Simulation summary

According to PBE+D3(BJ), HfMo2ReS8 [P3m1] has a density of states within about 0.4 eV of the Fermi level of 0.265 states/eV per atom, a spin polarisation near the Fermi level of 14.61 % and a largest spin moment on one atom of 0.398 μB.